Simulation summary

According to perturbation theory (r2SCAN), trigonal InGeTe₃ in P3̄1m, No. 162 has an electronic permittivity, as AMSET was given it of 11.8. At the perturbation theory (r2SCAN) level, zinc-blende MgTe (temperature: 600, bands: hse06, carriers: electrons, doping: 19) shows an electronic permittivity, as AMSET was given it of 5.0. At the perturbation theory (r2SCAN) level, tetragonal Ba₄Bi₂Te in I4̄2d, No. 122 (temperature: 600, bands: hse06, carriers: electrons, doping: 19) shows an electronic permittivity, as AMSET was given it of 9.0. According to perturbation theory (r2SCAN), tetragonal AgInTe₂ in I4̄2d, No. 122 has an electronic permittivity, as AMSET was given it of 9.8. According to perturbation theory (r2SCAN), CdZnSbAs in Pca21 has an electronic permittivity, as AMSET was given it of 20.9. At the perturbation theory (r2SCAN) level, BaZn2N2 in I41/amd (temperature: 600, bands: hse06, carriers: holes, doping: 19) shows an electronic permittivity, as AMSET was given it of 5.9. At the perturbation theory (r2SCAN) level, YInS2 in R-3m (temperature: 600, bands: hse06, carriers: holes, doping: 19) shows an electronic permittivity, as AMSET was given it of 7.6. At the perturbation theory (r2SCAN) level, tetragonal HgAsP in P4₁2₁2, No. 92 (temperature: 600, bands: hse06, carriers: electrons, doping: 19) shows an electronic permittivity, as AMSET was given it of 13.3.